{"compound": "aqueous cleavage of the Si-O bond of Si(CH2SiH3)(OH)2-OSiH3 (a cluster model of a low-k film or a silane's monolayer) by HF", "system": "3 additional explicit water molecules, 1 M etchant, associative mechanism", "method": "ωB97M-V/SMD//B3LYP-D4", "remark": "this method missed its lab check; in ωB97M-V/SMD it lies below a neighboring minimum, so is no barrier from that side", "Gibbs energy of the second transition state relative to the separated reactants (H transfer, 25 °C) [kJ/mol]": 50.1, "Gibbs energy of the third transition state relative to the separated reactants (Si-O breaks, 25 °C) [kJ/mol]": 40.5}
{"compound": "an extra Rh atom in hydrogenated amorphous silicon carbonitride (SiCN:H) with 39% H", "system": "charge 0, mean over cells", "method": "DFT (r2SCAN)", "remark": "the glass is a bond-switching model", "Bader charge of Rh (at the start of migration) [e]": -0.35, "net spin moment (at the start of migration) [μB]": 1, "distance from Rh to its nearest atom (at the start of migration) [Å]": 1.76, "strain energy of the glass (at the start of migration) [eV]": 3.40}
{"compound": "wurtzite-structure (B4) CoO(0001) with 5.7 bridging OH per nm², standing in for the native oxide of cobalt", "system": "MoCl5 adsorbed on a full inhibitor layer of acetic acid (bound by AcOH + OH* → C2H3O2* + H2O; 5.7 per nm²), less one molecule per cell,, supercell area of 1.40 nm²", "method": "transition-state theory on r2SCAN+rVV10", "remark": "not checked against measurements; it binds more strongly between the inhibitors; with estimated vibrations", "Arrhenius activation energy of molecular desorption (400 °C) [eV]": 1.35, "log10 of the prefactor of molecular desorption in s⁻¹ (400 °C)": 17.1, "log10 of the rate constant of molecular desorption in s⁻¹ (250 °C)": 4.0, "log10 of the rate constant of molecular desorption in s⁻¹ (400 °C)": 6.9, "log10 of the rate constant of molecular desorption in s⁻¹ (550 °C)": 8.7}
{"compound": "non-crystalline Al₂O₃ with 7.2 surface OH groups per square nanometer", "system": "reaction O-[C4H12NSi]* + MoOCl4 → O-MoOCl3* + [C4H12NSi]Cl at a full inhibitor layer of bis(dimethylamino)dimethylsilane (bound by SiMe2(NMe2)2 + H* → SiC4H12N* + C2H7N; 1.8 per nm²), less one molecule per cell,, surface cell area 1.11 nm², p = 10 Pa", "method": "transition-state theory on optB88-vdW//r2SCAN+rVV10", "remark": "not checked against measurements; an unconfirmed saddle; one patch of a glass that a learned potential made; other bonds change too; the slab has a lower form; with estimated vibrations", "log10 of the rate constant of the reaction from the adsorbed state in s⁻¹ (400 °C)": 9.9}
{"compound": "the reaction Sc(N(CH3)2)3* → Sc(N(CH3)2)2* + N(CH3)2* on Al/Sc-terminated Al3Sc(111)", "method": "harmonic transition-state theory on rev-vdW-DF2", "remark": "this method missed its lab check on barriers", "log10 of the forward rate constant in s⁻¹ (200 °C)": 6.0, "log10 of the forward rate constant in s⁻¹ (300 °C)": 7.3, "log10 of the forward rate constant in s⁻¹ (400 °C)": 8.3, "log10 of the backward rate constant in s⁻¹ (300 °C, per site at unit coverages)": 8.7, "log10 of the reaction probability per collision from the gas (300 °C)": 0.0}
{"compound": "amorphous In-Ga-Zn-O (In:Ga:Zn = 3:1:1)", "system": "O atom (bonded to 3 In and 1 Ga; 2.89 Å from the defect) at an O vacancy (charge 0; the missing O was bonded to 3 In; nearest metals In at 1.9 Å, In at 1.9 Å, In at 2.0 Å, Ga at 3.5 Å and In at 3.8 Å)", "method": "LAK on r2SCAN geometries", "remark": "such values missed their lab check; a learned potential made the glass", "quadrupole coupling C_Q of ¹⁷O [MHz]": 2.27}
{"compound": "Cu native-oxide surrogate, Cu₂O(100) with 5.6 bridging OH per square nanometer", "system": "reaction O-H* + Hf(NMe2)4 → O-Hf(NMe2)3* + HNMe2 (Hf(NMe2)4 = tetrakis(dimethylamido)hafnium) at a full inhibitor layer of 3-hexyne (bound by hexyne + H* → C6H11*; 2.8 per nm²), surface cell area 1.43 nm², p = 10 Pa", "method": "transition-state theory on optB88-vdW//r2SCAN+rVV10", "remark": "not checked against measurements; with estimated vibrations", "log10 of the net rate per site in s⁻¹, ignoring competing reactions (150 °C)": -20.9, "log10 of the net rate per site in s⁻¹, ignoring competing reactions (250 °C)": -18.0, "log10 of the net rate per site in s⁻¹, ignoring competing reactions (350 °C)": -15.9}
{"compound": "ZrHfO₄", "space_group": "Pc", "system": "Hᵢ center, M_tot = 0 μ_B at q = +1, M_tot = 1 μ_B at q = 0", "method": "r2SCAN + one-dimensional multiphonon theory with HSE06 coupling", "remark": "one charge is never the lowest (negative U); from an extrapolated curve; near or past the s-wave limit, so it only shows fast capture; such values missed their lab check badly, and real capture can be far faster", "direct multiphonon capture cross-section at 300 K (electron capture at charge +1) [cm²]": 7.2e-17}
{"compound": "Si(111) capped by a monolayer of H, one on each topmost Si", "system": "etch step (*Si)2SiCl2 + Cl2(g) → (*Si)SiCl3 + *SiCl (Cl2 breaking the Si-Si back bond; once the site has reacted with 1 HCl), cell area 1.15 nm²", "method": "rev-vdW-DF2//r2SCAN+rVV10", "remark": "not checked against measurements; a ligand bridges two atoms, which the equation doesn't show; other bonds change too", "reaction energy (from the separated reactants to the product) [eV]": -0.75}
{"compound": "amorphous carbon-doped silicon oxide (SiCOH) with a methyl/Si molar ratio of one third (represented by Si₃₀C₁₀O₅₅H₃₀)", "system": "reaction Si-O + NH3 → Si-NH2 + H-O of one molecule with one Si-O bond, attack at Si bearing 3 O and 1 C, leaving O attached to 2 Si with a bond angle of 151°, at one 1.63 Å bond selected for a low-energy product", "method": "PBE0-D3(BJ) on r2SCAN+rVV10 geometries", "remark": "not checked against measurements; the glass is a bond-switching model", "energy of the molecule beside the bond before it reacts (relative to the free gas and the empty glass) [eV]": -0.20}
{"compound": "the aqueous reaction CH6O6Si4 (SMILES C[Si]12O[SiH]3O[SiH](O[SiH](O3)O1)O2) + H3PO4 → CH9O10PSi4 (SMILES C[Si]1(OP(=O)(O)O)O[SiH]2O[SiH](O)O[SiH](O2)O1)", "system": "undissociated molecules at 1 mol/L in pure water, no explicit solvent", "method": "LC-ωPBE-D3(BJ)/SMD//B3LYP-D4", "remark": "checked against only a few measurements", "Gibbs energy of reaction at 25 °C [kJ/mol]": -51.2}
{"compound": "GaP", "system": "Ru_{Ga} center, M_tot = 1 μ_B at q = 0, M_tot = 2 μ_B at q = -1", "method": "hybrid DFT (HSE06)", "remark": "the spin is unsure; such values missed their lab check", "emission width at 0 K (electron capture at charge 0) [eV]": 0.15, "emission width at 0 K (hole capture at charge -1) [eV]": 0.15}
{"compound": "C at the Σ9 (111)/(-1-15)[1-10] asymmetric tilt grain boundary in fcc Cu", "system": "at interstitial sites, 3.01 atoms nm⁻² of solute", "method": "r2SCAN + Landauer transport", "remark": "this method missed its lab check on pure metals' clean boundaries; a lower structure may exist; may not be converged", "specific resistance added to the clean boundary's [fΩ m²]": 0.231, "specific resistance [fΩ m²]": 0.374, "mean electron reflection probability (incident from the (111) grain) [%]": 29.1, "mean electron reflection probability (incident from the (-1-15) grain) [%]": 30.0, "Landauer conductance per area [×10¹⁵ S/m²]": 0.7908}
{"compound": "α-cristobalite SiO₂(101) surface with 4.9 single silanols/nm²", "system": "etch step (*O)3Si(CH3) + HF(g) → (*O)3SiF + CH4(g) (HF replacing CH3), in-plane cell area of 1.63 nm²", "method": "transition-state theory on HSE06-D3(BJ)//r2SCAN+rVV10 with a ωB97M-V cluster correction", "remark": "r2SCAN+rVV10 missed its lab check on barriers", "log10 of the rate of crossing the barrier in s⁻¹ (from the gas at 1 Torr, per free site, 25 °C)": -25.7, "log10 of the rate of crossing the barrier in s⁻¹ (from the gas at 1 Torr, per free site, 250 °C)": -13.7, "log10 of the rate of crossing the barrier in s⁻¹ (from the gas at 1 Torr, per free site, 600 °C)": -7.2, "log10 of the rate constant of crossing the barrier in s⁻¹ (from the adsorbed state, 25 °C)": -24.7, "log10 of the rate constant of crossing the barrier in s⁻¹ (from the adsorbed state, 250 °C)": -8.7, "log10 of the rate constant of crossing the barrier in s⁻¹ (from the adsorbed state, 600 °C)": -0.2}
{"compound": "4H-SiC", "system": "Hf_{Si} center, 4H, Si(k) site, neutral charge state, defect concentration 1×10²⁰ cm⁻³, 300 K, RTA", "method": "r2SCAN + T-matrix and Boltzmann transport", "remark": "this method missed its lab check", "phonon frequency (below which 50% of the heat is carried) [THz]": 6.0, "phonon mean free path (below which 50% of the heat is carried) [nm]": 87}
{"compound": "gas-phase reaction ZrI3 → ZrI2 + I", "method": "ωB97M-V//PBE0-D3(BJ)", "remark": "not checked against measurements; a ground state's spin is unsure", "reaction enthalpy at 298 K [kJ/mol]": 344.5}
{"compound": "reaction Ru(CH2CHCHCH2)(PhEt)(g) + 8 H2(g) → Ru(s) + 4 C2H4(g) + 4 CH4(g)", "system": "PhEt: ethylbenzene", "method": "RPBE//rev-vdW-DF2", "remark": "this method missed its lab check, putting depositions too far uphill", "electronic reaction energy [eV]": -4.92, "reaction free energy with each gas at 1 bar (200 °C) [eV]": -4.21, "reaction free energy with each gas at 1 bar (300 °C) [eV]": -4.28, "reaction free energy with each gas at 1 bar (400 °C) [eV]": -4.32}
{"compound": "the gas-phase reaction CH3CH(CH3)CH3 → CH3C(CH2)CH3 + H2", "method": "optB88-vdW//PBE0-D3(BJ)", "remark": "not checked against measurements", "reaction enthalpy at 298 K [kJ/mol]": 103.7}
{"compound": "isolated neutral O–Cd atom pair", "system": "lowest state identified, negative values mean the cadmium end is negative", "method": "scalar-relativistic r2SCAN", "dipole moment (0.5 Å apart) [D]": -0.73, "dipole moment (0.6 Å apart) [D]": -1.37, "dipole moment (0.7 Å apart) [D]": -1.88, "dipole moment (0.8 Å apart) [D]": -1.97, "dipole moment (0.9 Å apart) [D]": -1.61, "dipole moment (1 Å apart) [D]": -0.86}
{"compound": "one H2O molecule on free-standing pristine monolayer InSe", "method": "r2SCAN+rVV10", "remark": "r2SCAN+rVV10 missed its lab check on the few such cases measured; bonds of the sheet break open", "energy relative to the free gas (at the transition state for passing through) [eV]": 1.65, "barrier to pass through the sheet from its physisorption well [eV]": 1.81}
{"compound": "C", "space_group": "Fd3̄m", "system": "pure shear stress on the (111) plane in the [112̄] direction", "method": "DFT (PBEsol)", "remark": "not checked against measurements", "engineering shear strain at the peak stress [%]": 33.2}
{"compound": "SiH2F2 adsorbed on Si/Ti-terminated C54-TiSi2(131) (axes a < b < c)", "method": "RPBE//rev-vdW-DF2", "remark": "the same calculation in rev-vdW-DF2 missed its lab check on binding energies; some starts fell apart, so it may be short-lived", "harmonic free energy of adsorption at 10 Pa (200 °C) [eV]": 0.68, "harmonic free energy of adsorption at 10 Pa (300 °C) [eV]": 0.93, "harmonic free energy of adsorption at 10 Pa (400 °C) [eV]": 1.18}
{"compound": "3-atom Al nanocluster on adsorbate-free beta-Si₃N₄(0001)", "system": "unreacted with the surface", "method": "r2SCAN+rVV10", "remark": "this method missed its lab check; the surface is metastable, as it has a lower form", "energy of the heaped or upright form less the flat-lying form [eV]": 2.75}
{"compound": "AlN", "system": "V_{Al}–Hᵢ pair, charge +1, spin 3/2, about Cs symmetry, nucleus: Al with 4 N at 1.87 to 1.90 Å, 1.9 Å from the atom with the most spin, mean of 2 alike", "method": "r2SCAN on HSE06 geometries", "remark": "a state with opposed spins is lower; the ground state is unsure; the isotropic part lacks core polarization", "isotropic ²⁷Al hyperfine coupling a [MHz]": -9.04, "axial ²⁷Al hyperfine coupling b (A∥ = a + 2b) [MHz]": 0.38}
{"compound": "elementary step Al(CH₃)₂Cl* + * → Al(CH₃)₂* + Cl* on Ni(111)", "method": "harmonic transition-state theory on rev-vdW-DF2", "remark": "this method missed its lab check on barriers; a bond is so stretched that an adsorbate may be little more than its pieces; a pose with a barely broken bond is lower; the path may not begin at the reactant's pose; it probably has a faster way to split", "log10 of the forward rate constant in s⁻¹ (200 °C)": 12.0, "log10 of the forward rate constant in s⁻¹ (300 °C)": 12.0, "log10 of the forward rate constant in s⁻¹ (400 °C)": 12.1}
{"compound": "HF-induced scission of the Si–O linkage of Si(OH)F₂-OH in the aqueous phase", "system": "3 additional explicit water molecules, 1 M etchant, associative mechanism", "method": "PBE0-D3(BJ)/SMD//B3LYP-D4", "remark": "this method missed its lab check; the vibrations don't confirm a saddle", "Gibbs energy of the third transition state relative to the separated reactants (Si-O breaks, 25 °C) [kJ/mol]": 27.3}
{"compound": "Si₂H₆ on Mo(110) with 1.7 preadsorbed (CH₃)₃CN per nm²", "system": "A = 1.75 nm²", "method": "r2SCAN+rVV10//rev-vdW-DF2", "remark": "the same calculation in rev-vdW-DF2 missed its lab check on clean surfaces; an adsorbed state may be short-lived; only a state on top of the layer, and a chemisorbed one may have been missed; it may split as it lands", "adsorption energy (negative if bound) [eV]": -0.31}
{"compound": "aqueous oxidation of the Si-Si bond of Si(OSiH3)(SiH3)(OH)-SiH3 (a cluster model of silicon with oxygen) by peracetic acid", "system": "with 3 extra water molecules treated explicitly, 1 mol L⁻¹ etchant, oxidation via a multistep mechanism", "method": "PBE0-D3(BJ)/SMD//B3LYP-D4", "remark": "this method missed its lab check", "Gibbs energy barrier at 25 °C (largest rise from the reactants or any minimum reached first) [kJ/mol]": 72.5, "log10 of the Eyring rate per bond in s⁻¹ (25 °C, 1 mol/L of etchant)": 0.1}
{"compound": "splitting of surface-bound Ir(CH₃C(O)CHC(CH₂)O)(CO)₂ into Ir(CO)₂ and CH₃C(O)CHC(CH₂)O adsorbates on the aluminum/iridium-terminated (110) face of IrAl", "method": "harmonic transition-state theory on optB88-vdW//rev-vdW-DF2", "remark": "the same calculation in rev-vdW-DF2 missed its lab check on barriers", "log10 of the forward rate constant in s⁻¹ (200 °C)": 3.4, "log10 of the forward rate constant in s⁻¹ (300 °C)": 5.3, "log10 of the forward rate constant in s⁻¹ (400 °C)": 6.6, "log10 of the backward rate constant in s⁻¹ (300 °C, per site at unit coverages)": 0.5}
{"compound": "non-crystalline HfO₂ with 6.7 surface OH groups per square nanometer", "system": "reaction [C2H5O]* + HfCp(NMe2)3 → NMe2* + [C2H5O]Hf(C5H5)(NMe2)2 (HfCp(NMe2)3 = (cyclopentadienyl)tris(dimethylamido)hafnium) at a full inhibitor layer of ethanol (bound by EtOH + OH* → C2H5O* + H2O; 5.9 per nm²), less one molecule per cell,, supercell area of 1.19 nm²", "method": "r2SCAN+rVV10", "remark": "not checked against measurements; one patch of a glass that a learned potential made; other bonds change too; the separated products may be too high", "reaction energy (from the separated reactants to the separated products) [eV]": 0.26}
{"compound": "h-BN-like AlN with 12.5% Ge and 4.17% compensating vacancies on the cation sublattice, constrained to be planar", "system": "no applied stress, one SQS realization with cell contents Al₄₀Ge₆N₄₈", "method": "HSE06 on r2SCAN+rVV10 geometries", "remark": "not checked against measurements", "energy relative to the wurtzite phase [meV per formula unit]": 225.2}
{"compound": "F loss from adsorbed Mo(NH)F to give Mo(NH)* and F* on β-Mo₂N(001) with Mo/N termination", "method": "optB88-vdW//rev-vdW-DF2", "remark": "the same calculation in rev-vdW-DF2 missed its lab check", "activation barrier from the adsorbed reactant [eV]": 1.23}